Calculated properties

1. (010)-oriented V3Al surface in Cmmm, 8.5 Å thick film: LDA workfunction 4.8 eV
2. SrGe3 in I4/mmm: optB88-vdW density of states within about 0.4 eV of the Fermi energy 0.423 states/eV per atom
3. (11-20)-oriented YbHgSn surface in P6_3mc, 7.2 Å thick film: PBEsol density of states within about 0.2 eV of the Fermi energy 2.926 states/eV per atom
4. Ni3In in P6_3/mmc, Cd dopant on an In site, substituted fraction x = 1/6: r²SCAN density of states within about 0.4 eV of the Fermi energy 0.841 states/eV per atom, spin polarisation in the vicinity of the Fermi level -46.97 %, maximum site-projected spin moment 0.357 μB
5. LiH2N, neutral Li vacancy in a sheet, calculated in a cell of 48 atoms: r²SCAN (remark: doubtful: the result may have an error that comes from the set-up or the analysis) maximum site-projected spin moment 0.051 μB
6. Ga8N2AsP3Sb2 in C2: GLLB-SC calculated bandgap 1.3 eV
7. (11-20)-oriented PtCu2 surface in P-3m1, 5.3 Å thick film: r²SCAN density of states within about 0.2 eV of the Fermi energy 0.360 states/eV per atom
8. Y3InO in Pm-3m, Sn dopant on an In site, substituted fraction x = 1/8: PBEsol density of states within about 0.4 eV of the Fermi energy 0.636 states/eV per atom